Simulation summary

Calculations on a sheet of Zr3SSe5 [P31m] (N = 2 layers) with HSEsol yield a calculated band gap Eg of 1.16 eV. With HSE06 hybrid DFT, we obtain for ZnAu5Sr (100) [I-4m2] (slab thickness = 7.1 Å) a calculated band gap Eg of 0.00 eV. Calculations on a (100) film of NiRb3O2 (around 9 angstroms thick, outermost rubidium swapped out for cesium) with HSE06 hybrid DFT yield a calculated band gap Eg of 1.08 eV. Calculations on SnSiS3 [R3c] with HSE06 hybrid DFT yield a calculated band gap Eg of 1.46 eV.